First-principles data

delta-AuSn [P63/mmc], (10-10) surface, 15.3 Å film | DFT (PBE) | average nearest-neighbor distance ⟨d_NN⟩: 2.844 Å | height difference between the highest and lowest nuclei in the film: 13.60 Å | min. internuclear distance: 2.804 Å
C1 Nb1 Ti1(11-20) surface [P3m1, trigonal], 7.6 Å slab | r2SCAN meta-GGA | vacuum work function: 3.23 eV